Computed values

Compound; Symmetry; Case; Functional; Remark; Result
Nb₂PbO₆; C2/m; (001) biaxial strain, ε = +3%; r2SCAN meta-GGA; -; calculated band gap 2.81 eV
Al₂Co₃Zn; P4/mmm; -; PET-OMat-S (machine-learned potential); without LO-TO splitting; highest-frequency Γ mode without LO–TO splitting 385 cm-1
CrV₃Se₈; P-3m1; -; r2SCAN meta-GGA; doubtful: it includes the strain energy of another functional's geometry; E_form -0.78 eV per atom
Ba2PtO4; Cmmm; -; SevenNet-l3i5 (machine-learned potential); -; B0 70 GPa